Simulation summary

formula	space group	system	method	remark	result
Mo_i in amorphous CaMgSi2O6	-	charge 0, mean over cells	r2SCAN+rVV10 on r2SCAN geometries	not checked against measurements; a learned potential made the glass	barrier to migrate 10 Å from its lowest site 3.73 eV
amorphous indium gallium zinc oxide with an atomic ratio of In:Ga:Zn = 2:3:1	-	In atom (with a share of the trapped electrons; neighbours O at 2.14, 2.19 and 2.23 Å; nearest metal Ga at 2.99 Å; 1.63 Å from the defect) at an O vacancy (charge 0; the missing O was bonded to 1 In and 2 Ga; nearest metals In at 1.6 Å, Ga at 1.8 Å, Ga at 2.1 Å, In at 2.9 Å and In at 3.6 Å)	r²SCAN	not checked against measurements; a learned potential made the glass; with the core hole its sign may differ	initial-state In 1s binding-energy shift (relative to its element's mean in the defect-free film) -0.01 eV; initial-state In 1s binding-energy shift (relative to the same atom without the defect) -0.11 eV
bare Al(111) surface	-	Cl atom (bonded to Mo, and to Al of the surface; one of 4 alike) of intact adsorbed MoCl5, coverage 0.91 per nm²	RPBE ΔSCF on r2SCAN+rVV10 geometries	its lab check passed, but had no case like this; may be in another magnetic state	core-level Cl 2p3/2 binding energy (from the Fermi level, calibrated to one measured line) 198.06 eV
rhombohedral Bi2Se3	R-3m	Ba on Bi's site, in the growth that favours it most, with chemical potentials relative to the elements of -5.07 eV for Ba and -1.09 eV for Bi	r2SCAN+rVV10 with HSE06 band edges	not checked against measurements	formation energy with Fermi level at valence band top (charge +1) 1.42 eV; formation energy with Fermi level at valence band top (charge -1) 1.35 eV; formation energy with Fermi level in mid gap 0.94 eV
Si-Si bond rupture of SiH-Si under attack by OH⁻ (with N(CH3)4⁺) in aqueous solution, at a corner of a ten-atom cage of silicon with H caps, as on a (111) face (cluster model)	-	3 further explicit waters, etchant at 1 mol/L, its parts already together, associative path	LC-ωPBE-D3(BJ)/SMD//B3LYP-D4	this method missed its lab check	Gibbs energy barrier at 25 °C (largest rise from the reactants or any minimum reached first) 64.2 kJ/mol; log10 of the Eyring rate per bond in s⁻¹ (25 °C, 1 mol/L of preassociated etchant) 1.5
clean InP(110) surface	-	C atom (bonded to 3 F and C; one of 2 alike) of intact adsorbed hexafluoroacetylacetone (enol), coverage 0.68 per nm²	PBEsol ΔSCF on r2SCAN+rVV10 geometries	its lab check passed, but had no case like this; less sure, as electrons probably drifted into a level that the hole pulls down	core-level C 1s binding energy (from the vacuum level of the adsorbate-free surface, calibrated to one measured line) 296.42 eV
2H-aluminium nitride	-	point defect Ag_Al, net spin 1 μB at charge -1 and 0 μB at charge -2	DD-r2SCAN	such values missed their lab check	relaxation energy (charge -1, from the geometry of charge -2) 0.66 eV; Huang Rhys factor (charge -1, from the geometry of charge -2) 14; effective phonon energy (charge -1, along the -1/-2 configuration coordinate) 37 meV; relaxation energy (charge -2, from the geometry of charge -1) 0.70 eV; Huang Rhys factor (charge -2, from the geometry of charge -1) 16; effective phonon energy (charge -2, along the -1/-2 configuration coordinate) 34 meV
bare monoclinic HfO2(001)	-	N atom (bonded to 3 H, and to Hf of the surface; donating an H bond to O) of intact adsorbed NH3, coverage 0.95 per nm²	r2SCAN on r2SCAN+rVV10 geometries	the surface is metastable, as it has a lower form	Bader charge of N (ground state) -1.34 e; Bader charge of N (with the core hole, counting its charge) -1.41 e; adsorbate's gain of Bader electrons with the core hole (which overstates the charge transfer) 0.20
cubic Y2O3	Ia-3	Hf on Y's site next to interstitial O, in its lowest form at each charge	HSE06	the supercell may bias an open shell's anisotropy; unreliable, as a carrier is only weakly bound; not checked against measurements	change in formation energy at a hydrostatic volume change of -1.5% (charge -2, Fermi level at the valence band top) 57 meV; change in formation energy at a hydrostatic volume change of +1.5% (charge -2, Fermi level at the valence band top) -57 meV; change in formation energy at -2% biaxial strain in the (001) plane in the most favourable orientation (charge -2, Fermi level at the valence band top) 47 meV; change in formation energy at +2% biaxial strain in the (001) plane in the most favourable orientation (charge -2, Fermi level at the valence band top) -151 meV; change in formation energy at -1% strain under uniaxial stress along [110] in the most favourable orientation (charge -2, Fermi level at the valence band top) -12 meV; change in formation energy at +1% strain under uniaxial stress along [110] in the most favourable orientation (charge -2, Fermi level at the valence band top) -51 meV
Nb3Al	Pm-3n	free-standing 0.83 nm diameter [100] nanowire, 16 atoms per repeat, as Al4Nb12, 300 K, current along the wire, by projection on atomic spheres	r²SCAN	magnetic here, unlike the bulk, perhaps spuriously; another spin state competes; another spin state is nearly tied, and may conduct very differently; very sensitive to the Fermi level	share of the ballistic conductance (on the undercoordinated atoms) 95.0 %
amorphous indium gallium zinc oxide with an atomic ratio of In:Ga:Zn = 3:1:2	-	In atom (bonded to 5 O; 3.85 Å from the defect) at an O vacancy (charge +2; the missing O was bonded to 4 In; nearest metals In at 2.3 Å, In at 2.4 Å, In at 2.5 Å, In at 2.6 Å and Ga at 3.5 Å)	HSE06 on r2SCAN geometries	such values missed their lab check, which had only other elements; a learned potential made the glass	quadrupole coupling C_Q of ¹¹⁵In -224 MHz
CH3CH2OH(ads) → CH3CHOH(ads) + H(ads) on Rh(111) at a F precoverage of 9.9 nm⁻²	-	1.01 nm² cell	harmonic transition-state theory on rev-vdW-DF2	this method missed its lab check on clean surfaces' barriers; any barrier to entering the layer is left out	log10 of the reaction probability per collision from the gas (300 °C, if the layer doesn't block it) 0.0
clean amorphous Al2O3 surface	-	surface O atom (bonded to 3 Al, and to Ti of the adsorbate; 0.5 Å below the adsorbate-free surface's top heavy atom) beside intact adsorbed TiCl4, coverage 0.90 per nm²	r2SCAN ΔSCF on r2SCAN+rVV10 geometries	its lab check passed, but had no case like this; one small patch, and a learned potential made the glass; at best metastable, as a reacted form is lower	core-level O 1s binding energy (from the vacuum level of the adsorbate-free surface, calibrated to one measured line) 536.96 eV; core-level O 1s binding-energy shift (relative to the substrate's own line) 0.09 eV; initial-state part of the O 1s shift (relative to the substrate's own line) 0.56 eV; final-state (screening) part of the O 1s shift (relative to the substrate's own line) -0.47 eV
wurtzite AlN with Mg on 18.8% of the cation sites and compensating vacancies on 6.25% of the N sites	-	stress-free, one quasi-random Al39Mg9N45 cell, uniform polarization reversal through the layered hexagonal structure	r²SCAN	the same calculation in r2SCAN+rVV10 missed its lab check; real films switch at far lower fields	intrinsic coercive field from the path's steepest slope (forward) 18.6 MV/cm; intrinsic coercive field from the path's steepest slope (backward) 19.4 MV/cm
cubic BN (F-43m) with S on 3.12% of the N sites (2.7×10²¹ cm⁻³)	-	periodic array of neutral dopants, at the undoped r2SCAN lattice, no spin-orbit coupling	LAK on r2SCAN geometries	the same calculation in HSE06 missed its lab check	optical effective mass (undoped host with as many electrons in rigid bands) 0.450 m_e; unscreened plasma energy (undoped host with as many electrons in rigid bands) 2.85 eV
bilayer of WSSe (S-W-Se from the bottom) on WSSe (Se-W-S from the bottom) sliding from AbA BcB to AbA CaC stacking	-	under a vertical pressure of 1 GPa, sites lettered from the bottom, anions in capitals	rev-vdW-DF2	not checked against measurements	lattice constant (fixed at the lone layer's) 3.234 Å; change in the electrostatic potential step (vacuum above minus below) 179.6 mV; switchable 2D polarization (half the magnitude of the change in the vertical dipole per area) 0.795 pC/m; 2D elastic constant C11 of one layer 137.3 N/m; 2D elastic constant C12 of one layer 26.4 N/m